Ge (Fd-3m) with In on 1.85% of the Ge sites (8.1×10²⁰ cm⁻³), periodic array of neutral dopants, at the undoped r2SCAN lattice, conduction band edge taken at L / r2SCAN (remark: the same calculation in HSE06 missed its lab check) / change in m_opt with SOC relative to without SOC (undoped host, RBA, matched hole density) 13 %
amorphous InGaO_x (In/Ga = 2/1), O atom (bonded to 1 In and 2 Ga; 2.56 Å from the defect) at interstitial H (charge -1; as a hydroxyl; nearest metals In at 2.5 Å, Ga at 2.5 Å, In at 2.6 Å, In at 2.6 Å and In at 2.9 Å) / HSE06 on r2SCAN geometries (remark: such values missed their lab check; a learned potential made the glass; it may ionize in a larger cell; metals trap two of the electrons, and in HSE06 such forms are almost never as stable as charge +1; includes a lasting rearrangement of the glass) / ¹⁷O QCC (C_Q) 2.64 MHz
gas-phase reaction Si(CH3)3(N(CH3)2) + Si(NH2)4 → Si(CH3)3(NH2) + Si(NH2)3(N(CH3)2), second reactant: a molecular model of an amino group; surface modeled: silicon nitride / PBE0-D3(BJ)//ωB97X-D3(BJ) (remark: not checked against measurements) / 298 K reaction enthalpy 2.2 kJ/mol
zinc-blende GaAs in F-43m, B on As's site, charge 0, C3v symmetry, local vibrational mode: the highest of 2, 2-fold degenerate / r2SCAN / ¹¹B→¹⁰B isotope shift of the harmonic frequency for the defect's B atom 27.4 cm-1
monoclinic hafnium(IV) oxide, oxygen–sulfur complex (O_i–S_O), charge -2, on the O site with 3 Hf at 2.04 to 2.14 Å, atom: Hf with 6 O at 2.11 to 2.19 Å and 1 S at 2.42 Å, 2.3 Å from the defect / r2SCAN / ground-state Bader charge of Hf 2.54 e / Hf Bader charge variation ΔQ with respect to the perfect lattice -0.11 e
the reaction Co(CH3C(O)CHC(CH2)O)* → Co* + CH3C(O)CHC(CH2)O* on Si-terminated CoSi2(111) / RPBE//rev-vdW-DF2 (remark: this method puts whole depositions too far uphill) / reaction energy E_rxn, non-interacting separate adsorbates -0.23 eV
Cu in Fm-3m, B step (close-packed, with a triangular microfacet) on the (111) surface, unreconstructed, one layer high, from the vicinal (553) surface with terraces 9.5 Å wide / r2SCAN+rVV10 on rescaled PBEsol geometries (remark: such dipoles came out smaller than the few measured ones) / step-induced dipole moment μ per edge repeat (μ > 0 lowers the work function) 0.151 D
amorphous Al2O3 with 7.2 OH per 100 Å² of surface, reaction O-H* + PH2(tBu) → O-PH(tBu)* + H2 (PH2(tBu) = (tert-butyl)phosphine), 1.11 nm² periodic slab, gas held at 10 Pa / transition-state theory on ωB97M-V//r2SCAN+rVV10 (remark: r2SCAN+rVV10 missed its lab check on sticking probabilities; a lower path may exist; one patch of a glass that a learned potential made; the slab has a lower form; with estimated vibrations) / lg(r_net / s⁻¹) per site, competing pathways excluded, T = 150 °C -21.7 / lg(r_net / s⁻¹) per site, competing pathways excluded, T = 250 °C -17.8 / lg(r_net / s⁻¹) per site, competing pathways excluded, T = 350 °C -15.2 / lg(r_net / s⁻¹) per site, competing pathways excluded, T = 450 °C -13.2
freestanding Hf0.5Zr0.5O2 membrane with (110) faces and 2 cation layers, derived from the tetragonal P42/nmc polymorph, indexing cell 3.6 × 3.6 × 5.2 Å, alternate-plane Hf/Zr order, substitution per face: 2 × (2 F for one O) per 26 Å² / r2SCAN+rVV10 (remark: not checked against measurements; the film left that phase as it relaxed, and what it became depends on the search) / mean bond length in cation plane 1 from each surface, averaged over both sides 2.086 Å
OH-covered a-InGaZnO4 with 6.9 OH sites per nm², reaction O-H* + AlMe2(OiPr) → O-AlMe(OiPr)* + CH4 (first ligand exchange), 1.16 nm² supercell / RPBE//r2SCAN+rVV10 (remark: r2SCAN+rVV10 missed its lab check on barriers; one patch of a glass that a learned potential made; the saddle covers only part of the step) / activation energy E_a measured from the adsorbed state 0.73 eV / energy of the transition state with respect to the infinitely separated reactants -0.51 eV / transition-state energy relative to the adsorbed products 1.85 eV
Os in P63/mmc, free-standing 1.19 nm thick (10-10) film, 10 atomic layers, both faces Os-terminated and cut 0.79 Å above the next layer, 300 K, current along [0001] / RPBE on rescaled r2SCAN geometries (remark: not checked against measurements; functionals differ widely on its moments) / G_ball/W (ΔE_F = -0.2 eV) 16.1 G₀/nm / G_ball/W (ΔE_F = -0.1 eV) 15.8 G₀/nm / G_ball/W (ΔE_F = +0.1 eV) 15.5 G₀/nm / G_ball/W (ΔE_F = +0.2 eV) 16.1 G₀/nm
trigonal Pb2Bi2Te5 in No. 164, r2SCAN-relaxed structure / r2SCAN + Boltzmann transport with a constant mean free path (remark: this method missed its lab check; without dispersion, so weakly bound layers or chains may lie too far apart; its Fermi surface is small, so slight doping could change this greatly; it has a gap, or nearly one, in some functional, so may be no metal; the bands' parts of the mean Hall coefficient nearly cancel, so unequal scattering could change even its sign; so anisotropic that a polycrystal's value can lie far from the mean) / ordinary Hall coefficient R_0 at 295 K in a weak field parallel to a (negative for electron-like carriers) 183 ×10⁻¹⁰ m³/C / low-field ordinary R_H (295 K, H ∥ c) 182 ×10⁻¹⁰ m³/C / directional mean of the ordinary Hall coefficient for ω_cτ ≪ 1 at 295 K (R_H < 0 for electrons) 183 ×10⁻¹⁰ m³/C